Calculated properties

SCAN predicts that the neutral indium vacancy in In₃Ir₂Sc₃ (space group P-62m) (24 atoms per supercell, pure elements as reference) (remark: doubtful: it includes the strain energy of another functional's geometry) has an E_form of 1.99 eV.